Calculated properties

compound, symmetry, method, average volume per atom [A^3/atom]
Ir3Rh, C2/m, PET-OMat-S (machine-learned potential), 14.4
L12 PtNi3, Pm-3m, GGA-PBE, 12.2
CrMoCN, "P-6m2, #187", PET-OMat-S (machine-learned potential), 9.2
KBiPb, "Imma, #74", PET-OMat-S (machine-learned potential), 37.0
WMoN2, R3, r²SCAN, 10.0
Hf4Sn2SiGeO16, P-4m2, r²SCAN, 12.0
NaNCO, "Cm, #8", GGA-PBE, 14.9
Zn3CdSe2S2, Pm, GGA-PBEsol, 22.1
Sc2InN3, "P-3m1, #164", GGA-PBEsol, 11.6
Ga3AsSb2, P3m1, GGA-PBE, 28.0
L12 hafnium trialuminide, -, PET-OMAD-S (machine-learned potential), 16.7
MgZnCd4O6, "Cm, #8", SevenNet-0 (machine-learned potential), 15.3